monoclinic Sr(IO₃)₂·H₂O [C2/c] was studied in r²SCAN, where its size of the H NMR quadrupolar coupling CQ equals 0.257 MHz, its highest nuclear quadrupole resonance frequency of hydrogen equals 0.200 MHz, its iodine electric field gradient (Vzz) equals -54.4 ×10²¹ V/m², its asymmetry parameter of the electric field gradient at I equals 0.11, its size of the I NMR quadrupolar coupling CQ equals 904 MHz and its highest nuclear quadrupole resonance frequency of iodine equals 271 MHz.
Within r²SCAN, Ca2Au6In [P-3m1] is found to have a size of the In NMR quadrupolar coupling CQ of 45.8 MHz and a highest nuclear quadrupole resonance frequency of indium of 7.64 MHz.